DFT results

Formula	Symmetry	Case	Functional	Remark	Result
PtCoAl	C2/m	-	MACE-MPA-0 (machine-learned potential)	-	lowest ω_opt(Γ) (< 0 if imaginary) 74.60 cm⁻¹
lanthanum iridium gallium silicide La2Ir4GaSi3	P-4m2	-	SevenNet-0 (machine-learned potential)	-	second-order elastic constant C44 34.47 GPa; Poisson's ratio (Hill) 0.412; vL (polycrystal) 4.124 km s⁻¹; polycrystalline transverse sound velocity 1.592 km s⁻¹; Debye temperature from elastic constants 204.4 K
rhombohedral KNbO3	R3m	-3% biaxial strain in the (11-20) plane	SCAN+rVV10	doubtful	hole effective mass mh* harmonically averaged over directions 1.472 m₀
cesium mercury telluride Cs2Hg2Te3	C2/m	-	DFT (PBEsol)	-	ΔEf -0.56 eV atom⁻¹
zirconium niobium indium carbide Zr3NbIn2C2	P3m1	-	DFT-LDA	doubtful: it includes the strain energy of another functional's geometry	ΔEf -0.73 eV atom⁻¹
KFeO3	R-3	-	r2SCAN meta-GGA	doubtful	hole effective mass mh* harmonically averaged over directions 3.534 m₀
Co-Au-Cu-Sn compound CoAuCuSn3	P-3m1	-	DFT (PBEsol)	-	ΔEf -0.14 eV atom⁻¹
Cd4PbS5	R3m	-	DFT (PBEsol)	-	mean atomic volume 26.5 Å^3/atom
calcium cadmium aluminum germanide CaCdAl4Ge2	R-3m	on the lattice of CaCuAl4Ge2	r2SCAN meta-GGA	-	average nearest-neighbor distance ⟨dNN⟩ 2.575 Å; ⟨d⟩ from the Cd site to its 8 NNs 2.596 Å
Ag-Sn-Bi compound AgSnBi	Cm	-	DFT (PBEsol)	-	ΔEf 0.03 eV atom⁻¹
SiHI3	P6_3	at 2 GPa	rVV10	-	mean atomic volume 30.6 Å^3/atom
Ca3SiO	Pnma	-2.25% uniaxial strain along [100], other dimensions held	vdW-DF2	-	strain energy 4.033 meV per atom; longitudinal stress in uniaxial tension (+) or compression (−) -2.638 GPa